{"compound": "amorphous fluorinated silicon oxide (SiOF) with 7 at.% fluorine (simulation cell Si36F8O68)", "system": "reaction Si-F + H2S → Si-SH + HF of one molecule with one Si-F bond, at one 1.58 Å bond picked as typical, with the attacked Si bonded to F at 1.58, O at 1.61, O at 1.61 and O at 1.61 Å, and the leaving F to 1 Si, in the product", "method": "r2SCAN+rVV10", "remark": "the glass is a bond-switching model", "distance between the attacked Si and the S of the molecule [angstrom]": 2.09}
{"compound": "aqueous-phase Si–N bond breaking by HF in silicon nitride modeled by the Si(NH2)2(OH)-NHSiH3 cluster", "system": "4 further explicit waters, etchant at 1 mol/L, associative path", "method": "ωB97M-V/C-PCM//B3LYP-D4", "remark": "this method missed its lab check", "ΔG(INT3, adduct) vs. separated reactants at 25 °C [kJ/mol]": -3.3, "G(TS4) − G(separated reactants) for Si-N cleavage at 25 °C [kJ/mol]": 3.5, "relative free energy of the product complex (PC) at 25 °C, with the sum of the isolated reactants set to zero [kJ/mol]": -51.8}
{"compound": "ordered Hf0.5Zr0.5O2", "space_group": "Pc, No. 7", "system": "yttrium dopant on a zirconium site neighboring a tungsten dopant on a hafnium site, polar orthorhombic phase, Hf and Zr in alternate (001) planes, charge +1", "method": "r2SCAN", "remark": "such values missed their lab check", "initial-state O 1s core-level binding-energy shift relative to the perfect crystal (single atom 3.1 Å from the defect center, lower value of the 2 inequivalent sites at that distance) [eV]": -0.18, "initial-state ΔE_B(O 1s) w.r.t. perfect crystal (one atom at r = 3.1 Å from defect center, higher-valued of 2 site types at this r) [eV]": 0.29, "initial-state O 1s core-level binding energy shift relative to the pristine crystal for an atom 3.3 Å from the defect center [eV]": -0.13, "initial-state O 1s core-level binding energy shift relative to the pristine crystal for an atom 3.5 Å from the defect center [eV]": 0.22, "initial-state O 1s core-level binding energy shift relative to the pristine crystal for an atom 3.6 Å from the defect center [eV]": 0.24, "initial-state O 1s core-level binding energy shift relative to the pristine crystal for an atom 3.7 Å from the defect center [eV]": 0.37}
{"compound": "isolated Al adatom on Mo(110) under 1.5% biaxial compressive strain", "method": "RPBE", "remark": "the same calculation in r2SCAN+rVV10 missed its lab check on metal adatoms", "atomic adsorption energy with respect to the isolated atom (negative means binding) [eV]": -3.507}
{"compound": "the reaction HfCpCl3(g) + SiH3CH3(g) → HfSi(s) + 8/7 CpH(g) + 2/7 CH4(g) + 3 HCl(g)", "method": "rev-vdW-DF2", "remark": "this method missed its lab check, putting depositions too far uphill", "reaction energy from total electronic energies [eV]": 4.35, "free energy change of the reaction at 200 °C, 1 bar of each gas [eV]": 2.87, "free energy change of the reaction at 300 °C, 1 bar of each gas [eV]": 2.59, "free energy change of the reaction at 400 °C, 1 bar of each gas [eV]": 2.30}
{"compound": "C diffusion along the Σ11 (113)[1-10] symmetric tilt grain boundary in fcc Cu", "method": "PBEsol", "remark": "the same calculation in r2SCAN missed its lab check", "energy of substitutional C above the most favourable C configuration there [eV]": 1.14, "energy of the C interstitial relative to the lowest-energy C configuration there [eV]": 0.00}
{"compound": "bare Ir(111) surface", "system": "ordered monolayer of the carboxylic acid C13H26O2 (R-COOH → RCOO* + ½ H2, R = dodecyl)", "method": "rev-vdW-DF2", "remark": "not checked against measurements; a thicker slab probably binds a little more strongly; a small difference, which magnifies errors", "reaction energy ΔE_r per molecule inserted into the monolayer (from 3.93 to 4.49 molecules/nm², negative if downhill) [eV]": -2.1, "reaction energy ΔE_r per molecule inserted into the monolayer (from 4.49 to 5.24 molecules/nm², negative if downhill) [eV]": -0.9}
{"compound": "α-GaN", "system": "manganese dopant on a gallium site neighboring an indium dopant on a gallium site, charge -1, spin 5/2, about Cs symmetry, nucleus: Mn with 4 N at 2.06 to 2.07 Å, part of the defect and with the most spin", "method": "r2SCAN on HSE06 geometries", "remark": "not checked against measurements", "nuclear quadrupole coupling constant of ⁵⁵Mn [MHz]": -7.55}
{"compound": "amorphous SiO2 terminated with 2.1 OSiMe3 and 2.1 OH per nm²", "system": "surface Si atom (bonded to O and 2 C, and to O of the adsorbate; 1.7 Å below the adsorbate-free surface's top heavy atom) beside reacted butanal (turned into C5H11O (with CH3 from the slab, on Si)), coverage 0.69 per nm²", "method": "PBEsol ΔSCF on r2SCAN+rVV10 geometries", "remark": "its lab check passed, but had no case like this; one small patch, and a learned potential made the glass; the surface is metastable, as it has a lower form; other products may be lower", "Si 2p3/2 binding energy (referenced to the vacuum level of the adsorbate-free surface, calibrated to one measured line) [eV]": 106.07, "Si 2p3/2 core-level shift with respect to the substrate line [eV]": -2.06}
{"compound": "the gas-phase reaction Zn(C2H5)2 → Zn(CH3CH) + C2H6", "method": "r2SCAN-D4//PBE0-D3(BJ)", "remark": "not checked against measurements", "reaction enthalpy at 298 K [kJ/mol]": 230.0}
{"compound": "amorphous In-Ga-Zn-O (In:Ga:Zn = 10:1:1)", "system": "In atom (bonded to 6 O at 2.11 to 2.34 Å), defect-free, quenched sample 7", "method": "HSE06 on r2SCAN geometries", "remark": "such values missed their lab check, which had only other elements; a learned potential made the glass", "C_Q (e²qQ/h) of ¹¹⁵In [MHz]": 240}
{"compound": "TaN", "space_group": "P-62m, No. 189", "system": "phosphorus hopping between interstitial positions, at rest P takes a site of N and pushes that atom out, in the fastest direction, along [001], under 1 bar each of PH3 and H2, as if the solution stayed dilute and no compound formed", "method": "r2SCAN + harmonic transition-state theory", "remark": "not checked against measurements; the small cell strains the interstitial, raising its energy; the small cell strains the saddle, raising its energy; one saddle of the network is mostly a move of host atoms, with an assumed prefactor; a lower path may have been missed", "log10 permeability in atoms/(m·s) at 100 °C": -106.4, "log10 permeability in atoms/(m·s) at 400 °C": -49.1, "log10 permeability in atoms/(m·s) at 800 °C": -22.4}
{"compound": "SiH2I adsorbate on RhSi(011) in the MnP structure type (axis setting b < a < c), Si-terminated and precovered with 10.1 F atoms per nm²", "system": "1.58 nm² cell", "method": "rev-vdW-DF2", "remark": "the surface itself rearranges; the layer rearranges into a lower form than its reference; the layer has a lower arrangement that the search missed; may include a further rebuilding of the surface", "shortest Si–Rh bond length between adsorbate and surface [angstrom]": 2.30, "shortest H–Rh bond length between adsorbate and surface [angstrom]": 1.68, "longest Si-H bond length in the adsorbate [angstrom]": 1.75, "intramolecular Si–I bond length of the adsorbed species [angstrom]": 2.44}
{"compound": "non-crystalline In-Zn oxide of metal composition In:Zn = 1:2", "system": "O atom (bonded to 2 In and 2 Zn; 2.79 Å from the defect) at an O vacancy with two H 4.3 Å away (charge 0; as two H on metals; the missing O was bonded to 4 In; the metals nearest to the vacant site are In at 2.2 Å, In at 2.7 Å, In at 2.7 Å, In at 2.9 Å and Zn at 3.0 Å)", "method": "HSE06 on r2SCAN geometries", "remark": "such values missed their lab check; a learned potential made the glass; includes a lasting rearrangement of the glass", "electric quadrupole coupling constant C_Q of the O-17 nucleus [MHz]": -1.80}
{"compound": "step CH3CH2I* → C2H5* + I* on TMM-precovered Ru(0001) (2.9 TMM/nm²)", "system": "1.02 nm² cell, tmm: trimethylenemethane", "method": "r2SCAN+rVV10//rev-vdW-DF2", "remark": "the same calculation in rev-vdW-DF2 missed its lab check on clean surfaces' barriers; it binds differently on the clean surface", "E_TS(covered) − E_TS(clean), both relative to the gas phase [eV]": 1.80}
{"compound": "O vacancy near the HfO2-on-Ge(001) interface after H addition to the defect", "system": "0.4 Å into the amorphous HfO2 from interface 1, the upper (001) face of Ge against HfO2", "method": "r2SCAN", "remark": "one site in one model; includes a wider rearrangement of the stack; not checked against measurements", "H dissociation energy to an interstitial site 1.4 Å into a-HfO2, E_F at the Ge VBM (positive if bound) [eV]": 0.12}